{"compound": "In₂Al₂Se₃S₃", "space_group": "C2", "method": "DFT-PBEsol", "hole mass (harmonic mean over directions) [m_e]": 0.602, "energy of mixing from InAlS3 and InAlSe3 in the R32 structure [meV/atom]": 7.847}
{"compound": "WCoCuAl", "space_group": "P4mm", "system": "(110) surface, 3.9-Å-thick slab", "method": "DFT-PBEsol", "computed band gap [eV]": 0.0}
{"compound": "Sc₄AlN₅", "space_group": "C2/m", "system": "(100) surface, 18.2-Å-thick slab", "method": "SevenNet-0+D3(BJ) (machine-learned potential)", "surface energy [J/m2]": 3.6}
{"compound": "HfZrC₂", "space_group": "R3̄m", "system": "neutral Zr_Hf, +1% biaxial strain in the (0001) plane (cubic {111}), 32-atom supercell", "method": "DFT-r2SCAN", "density of states within about 0.4 eV of the Fermi level [states/eV per atom]": 0.135}
{"compound": "BaPCl", "space_group": "Cc", "system": "(010) surface, 4.7-Å-thick slab", "method": "DFT-PBEsol", "electron affinity [eV]": 2.6}
{"compound": "InGaS₂Te", "space_group": "Imm2", "method": "DFT-r2SCAN", "lattice constant a [Å]": 7.186, "lattice constant b [Å]": 7.603, "lattice constant c [Å]": 10.63, "density [g/cm³]": 4.303, "mean distance to the nearest neighbour [Å]": 2.413, "shortest distance between two atoms [Å]": 2.285}
{"compound": "In₄Ga₂Se₅S", "space_group": "Cm", "system": "2D form, 2-layer", "method": "PBE+D3(BJ)", "mean distance to the nearest neighbour [Å]": 2.551, "height between the outermost atoms [Å]": 13.60, "mean spacing of the layers [Å]": 8.205}
{"compound": "boron antimonide", "system": "(110)-cut slab, ~8 Å thick, outermost Sb replaced by P", "method": "DFT-PBEsol", "ionization energy [eV]": 4.9}
{"compound": "W₂MoSi₆", "space_group": "C222", "system": "(001) surface, 6.6-Å-thick slab", "method": "DFT-PBEsol", "work function [eV]": 4.4}
{"compound": "perovskite lanthanum scandate", "system": "neutral V_La, 40-site supercell, all Δμ = 0 relative to the elemental phases", "method": "DFT-PBEsol", "formation energy [eV]": 12.6}
{"compound": "InGa2Al3As6", "space_group": "Pm", "system": "neutral As vacancy (site 3 of 6), 24-atom cell, from the pure elements", "method": "DFT-PBEsol", "remark": "doubtful", "formation energy [eV]": 2.8}
{"compound": "platinum", "space_group": "Fm3̄m", "system": "neutral Ptᵢ, 27-site supercell", "method": "DFT-r2SCAN", "largest shift of a host atom [Å]": 0.388}
{"compound": "FeCoNi₂", "space_group": "Pmmm", "system": "(110) surface, 4.0-Å-thick slab", "method": "DFT-r2SCAN", "work function [eV]": 5.0}
{"compound": "AuAg₃", "space_group": "Cmmm", "system": "neutral Ag_Au, 32-site supercell", "method": "AM05", "remark": "doubtful", "density of states within about 0.4 eV of the Fermi level [states/eV per atom]": 0.246}
{"compound": "Y₃ScB₈", "space_group": "P6/mmm", "method": "DFT-r2SCAN", "volume [Å³/atom]": 12}
{"compound": "B₃Al₃P₅As", "space_group": "Pmm2", "system": "neutral Asᵢ, 24-site supercell", "method": "DFT-r2SCAN", "computed gap between filled and empty levels [eV]": 0.000}